Computed values

isolated Zr adatom at the A-type step (square microfacet) of Re(0001)
functional: transition-state theory on r2SCAN+rVV10
remark: this method missed its lab check on barriers
rate per path of hopping along the step's foot (25 °C): 7.8e+09 s⁻¹
rate per path of hopping along the step's foot (100 °C): 2.5e+10 s⁻¹
rate per path of hopping along the step's foot (250 °C): 9e+10 s⁻¹

single Pt atom adsorbed at a close-packed step of Al(100)
functional: transition-state theory on RPBE with r2SCAN+rVV10's prefactor
remark: the same calculation in r2SCAN+rVV10 missed its lab check on barriers; the prefactor is assumed, and may be tenfold off
rate per path of hopping along the step's foot (25 °C): 20 s⁻¹
rate per path of hopping along the step's foot (100 °C): 3500 s⁻¹
rate per path of hopping along the step's foot (250 °C): 1.3e+06 s⁻¹
rate per path of hopping along the step's foot (400 °C): 3.5e+07 s⁻¹

individual Zr adatom at the Rh(111) B-step with triangular microfacets
functional: transition-state theory on r2SCAN+rVV10 with PBEsol's prefactor
remark: this method missed its lab check on barriers; the slab's magnetism may be an artefact
rate per path of hopping along the step's foot (25 °C): 4.9e+06 s⁻¹
rate per path of hopping along the step's foot (100 °C): 6.2e+07 s⁻¹
rate per path of hopping along the step's foot (250 °C): 1.1e+09 s⁻¹
rate per path of hopping along the step's foot (400 °C): 5.4e+09 s⁻¹

individual Ni adatom at the Mg(0001) B-step with triangular microfacets
functional: transition-state theory on r2SCAN+rVV10
remark: this method missed its lab check on barriers; the adatom is metastable, as it's lower once it enters or rearranges the surface
rate per path of hopping along the step's foot (25 °C): 7e+07 s⁻¹
rate per path of hopping along the step's foot (100 °C): 5.8e+08 s⁻¹
rate per path of hopping along the step's foot (250 °C): 6.5e+09 s⁻¹
rate per path of hopping along the step's foot (400 °C): 2.5e+10 s⁻¹

single Pd atom adsorbed at a close-packed step of Cu(100)
functional: transition-state theory on r2SCAN+rVV10
remark: this method missed its lab check on barriers
rate per path of hopping along the step's foot (25 °C): 810000 s⁻¹
rate per path of hopping along the step's foot (100 °C): 1.7e+07 s⁻¹
rate per path of hopping along the step's foot (250 °C): 5.4e+08 s⁻¹
rate per path of hopping along the step's foot (400 °C): 3.7e+09 s⁻¹

single Ag adatom at a close-packed step of fcc Co(100)
functional: transition-state theory on r2SCAN+rVV10 with RPBE's prefactor
remark: this method missed its lab check on barriers; only a scale, as the barrier is under 3 kT
rate per path of hopping along the step's foot (400 °C): 9.4e+10 s⁻¹

isolated Zr adatom at the A-type step (square microfacet) of Ir(111)
functional: transition-state theory on r2SCAN+rVV10
remark: this method missed its lab check on barriers
rate per path of hopping along the step's foot (25 °C): 290 s⁻¹
rate per path of hopping along the step's foot (100 °C): 31000 s⁻¹
rate per path of hopping along the step's foot (250 °C): 6.1e+06 s⁻¹
rate per path of hopping along the step's foot (400 °C): 1.2e+08 s⁻¹

single Ni atom adsorbed at a close-packed step of W(110)
functional: transition-state theory on PBEsol with r2SCAN+rVV10's prefactor
remark: the same calculation in r2SCAN+rVV10 missed its lab check on barriers
rate per path of hopping along the step's foot (25 °C): 3000 s⁻¹
rate per path of hopping along the step's foot (100 °C): 210000 s⁻¹
rate per path of hopping along the step's foot (250 °C): 2.6e+07 s⁻¹
rate per path of hopping along the step's foot (400 °C): 3.7e+08 s⁻¹

individual Hf adatom at the Ru(0001) B-step with triangular microfacets
functional: transition-state theory on r2SCAN+rVV10 with PBEsol's prefactor
remark: this method missed its lab check on barriers; the slab's magnetism may be an artefact
rate per path of hopping along the step's foot (25 °C): 370000 s⁻¹
rate per path of hopping along the step's foot (100 °C): 7.9e+06 s⁻¹
rate per path of hopping along the step's foot (250 °C): 2.6e+08 s⁻¹
rate per path of hopping along the step's foot (400 °C): 1.8e+09 s⁻¹

single Mg atom adsorbed at a close-packed step of V(110)
functional: transition-state theory on RPBE with PBEsol's prefactor
remark: the same calculation in r2SCAN+rVV10 missed its lab check on barriers; only a scale, as the barrier is under 3 kT
rate per path of hopping along the step's foot (25 °C): 1.6e+11 s⁻¹
rate per path of hopping along the step's foot (100 °C): 2.8e+11 s⁻¹
rate per path of hopping along the step's foot (250 °C): 5.2e+11 s⁻¹
rate per path of hopping along the step's foot (400 °C): 7.3e+11 s⁻¹

individual Pt adatom at the Pd(111) B-step with triangular microfacets
functional: transition-state theory on PBEsol
remark: the same calculation in r2SCAN+rVV10 missed its lab check on barriers; the adatom is metastable, as it's lower once it enters or rearranges the surface; the program warned about an electronic state
rate per path of hopping along the step's foot (25 °C): 1.8 s⁻¹
rate per path of hopping along the step's foot (100 °C): 460 s⁻¹
rate per path of hopping along the step's foot (250 °C): 260000 s⁻¹
rate per path of hopping along the step's foot (400 °C): 8.9e+06 s⁻¹

isolated Ag adatom at the A-type step (square microfacet) of Ni(111)
functional: transition-state theory on r2SCAN+rVV10 with RPBE's prefactor
remark: this method missed its lab check on barriers
rate per path of hopping along the step's foot (25 °C): 4.9e+08 s⁻¹
rate per path of hopping along the step's foot (100 °C): 2.6e+09 s⁻¹
rate per path of hopping along the step's foot (250 °C): 1.8e+10 s⁻¹
rate per path of hopping along the step's foot (400 °C): 5.1e+10 s⁻¹

isolated Ni adatom at the A-type step (square microfacet) of Hf(0001)
functional: transition-state theory on RPBE with PBEsol's prefactor
remark: the same calculation in r2SCAN+rVV10 missed its lab check on barriers; the program warned about an electronic state; the slab's magnetism may be an artefact
rate per path of hopping along the step's foot (25 °C): 510 s⁻¹
rate per path of hopping along the step's foot (100 °C): 49000 s⁻¹
rate per path of hopping along the step's foot (250 °C): 9e+06 s⁻¹
rate per path of hopping along the step's foot (400 °C): 1.6e+08 s⁻¹

single Au atom adsorbed at a close-packed step of Ag(100)
functional: transition-state theory on r2SCAN+rVV10
remark: this method missed its lab check on barriers
rate per path of hopping along the step's foot (25 °C): 1e+06 s⁻¹
rate per path of hopping along the step's foot (100 °C): 1.9e+07 s⁻¹
rate per path of hopping along the step's foot (250 °C): 5.4e+08 s⁻¹
rate per path of hopping along the step's foot (400 °C): 3.4e+09 s⁻¹

individual Au adatom at the Zn(0001) B-step with triangular microfacets
functional: transition-state theory on PBEsol with r2SCAN+rVV10's prefactor
remark: the same calculation in r2SCAN+rVV10 missed its lab check on barriers; the adatom is metastable, as it's lower once it enters or rearranges the surface
rate per path of hopping along the step's foot (25 °C): 930000 s⁻¹
rate per path of hopping along the step's foot (100 °C): 1.7e+07 s⁻¹
rate per path of hopping along the step's foot (250 °C): 4.7e+08 s⁻¹
rate per path of hopping along the step's foot (400 °C): 2.9e+09 s⁻¹

isolated Zr adatom at the A-type step (square microfacet) of Os(0001)
functional: transition-state theory on r2SCAN+rVV10
remark: this method missed its lab check on barriers
rate per path of hopping along the step's foot (25 °C): 2.9 s⁻¹
rate per path of hopping along the step's foot (100 °C): 750 s⁻¹
rate per path of hopping along the step's foot (250 °C): 430000 s⁻¹
rate per path of hopping along the step's foot (400 °C): 1.5e+07 s⁻¹

isolated Al adatom at the A-type step (square microfacet) of Au(111)
functional: transition-state theory on PBEsol with r2SCAN+rVV10's prefactor
remark: the same calculation in r2SCAN+rVV10 missed its lab check on barriers; the adatom is metastable, as it's lower once it enters or rearranges the surface
rate per path of hopping along the step's foot (25 °C): 5.8 s⁻¹
rate per path of hopping along the step's foot (100 °C): 1600 s⁻¹
rate per path of hopping along the step's foot (250 °C): 920000 s⁻¹
rate per path of hopping along the step's foot (400 °C): 3.2e+07 s⁻¹

single Nb adatom at a step running parallel to the close-packed rows of Nb(110)
functional: transition-state theory on r2SCAN+rVV10 with PBEsol's prefactor
remark: this method missed its lab check on barriers; the slab's magnetism may be an artefact
rate per path of hopping along the step's foot (25 °C): 2.3e+06 s⁻¹
rate per path of hopping along the step's foot (100 °C): 3.7e+07 s⁻¹
rate per path of hopping along the step's foot (250 °C): 8.5e+08 s⁻¹
rate per path of hopping along the step's foot (400 °C): 4.9e+09 s⁻¹